TM run on LaNbS4 in I41/a finished: formation energy = -1.42 eV per atom
hybrid DFT (HSE06) run on CaYSe2 in P4/mmm (remark: doubtful: it includes the strain energy of another functional's geometry) finished: formation energy = -2.07 eV per atom
MACE-MPA-0 (machine-learned potential) run on CoNi3Cu2 in P3m1 finished: formation energy = 0.00 eV per atom
optB88-vdW run on MgInAlSe3S in P1 (remark: doubtful: it includes the strain energy of another functional's geometry) finished: formation energy = -0.99 eV per atom
DFT (r2SCAN) run on BaLa2O4 in Fd-3m finished: formation energy = -3.41 eV per atom
DFT-PBEsol run on Sr3Hg2Mg2P4 in P-3m1 finished: formation energy = -0.76 eV per atom
r²SCAN-L run on SrMgCu2Cd2 in P-3m1 finished: formation energy = -0.12 eV per atom
DFT (r2SCAN) run on K2CaZnF6 in Fm-3m finished: formation energy = -3.26 eV per atom
DFT-PBEsol run on VNb4N5 in P-6m2 finished: formation energy = -1.30 eV per atom
DFT (r2SCAN) run on KLiGeCl6 in F-43m finished: formation energy = -1.42 eV per atom
optB88-vdW run on BaCuSi in P-6m2 finished: formation energy = -0.33 eV per atom
DFT-PBEsol run on Hg2Zn3SSe4 in R3m finished: formation energy = -0.47 eV per atom
r²SCAN+D3(BJ) run on Lu2N in R-3m finished: formation energy = -1.31 eV per atom
DFT (r2SCAN) run on MnRh4 in I4/m (remark: not the ground state) finished: formation energy = -0.16 eV per atom
SOGGA11 run on LiSrAs in P63/mmc finished: formation energy = -1.21 eV per atom
PET-MAD-S 1.6 (machine-learned potential) run on Ga5PSb4 in Imm2 finished: formation energy = -0.26 eV per atom
DFT (r2SCAN) run on Ca3W2N6 in I4/mmm finished: formation energy = -1.10 eV per atom
DFT (r2SCAN) run on CdZn3O4 in Amm2 finished: formation energy = -1.48 eV per atom
TM run on hafnium monosilicide in Fm-3m finished: formation energy = -0.62 eV per atom [experimental value: HfSi (Pnma): formation enthalpy = -142.26 kJ/mol]
BLYP run on PbZnSeTe in P3m1 finished: formation energy = -0.52 eV per atom
DFT-PBEsol run on WRh in Pmma finished: formation energy = -0.19 eV per atom
optB88-vdW run on Ca2Pd3Si in R-3m (remark: doubtful: it includes the strain energy of another functional's geometry) finished: formation energy = -0.83 eV per atom
r²SCAN+rVV10 run on Ru3RhAl4 in Pmmm (remark: doubtful: it includes the strain energy of another functional's geometry) finished: formation energy = -0.85 eV per atom
r²SCAN-L run on AgNi3Al4 in Cmmm finished: formation energy = -0.47 eV per atom
BEEF-vdW run on Cs2K3NaH4F2 in C2 finished: formation energy = -1.05 eV per atom
TM run on Zn3Ga in I4/mmm finished: formation energy = 0.01 eV per atom
vdW-DF-cx run on TaMoAu in Cmmm finished: formation energy = -0.05 eV per atom
hybrid DFT (HSE06) run on WRh2Al in I4/mmm (remark: doubtful: it includes the strain energy of another functional's geometry) finished: formation energy = -0.51 eV per atom
hybrid DFT (HSE06) run on Ir5Co3 in P4/mmm finished: formation energy = -0.05 eV per atom
optB88-vdW run on TaNbMo3 in I4mm (remark: doubtful: it includes the strain energy of another functional's geometry) finished: formation energy = -0.16 eV per atom
r²SCAN+rVV10 run on Hf2TiS2Se4 in C2/m (remark: doubtful: it includes the strain energy of another functional's geometry) finished: formation energy = -1.57 eV per atom
TM run on SrAgSb in P-6m2 finished: formation energy = -0.68 eV per atom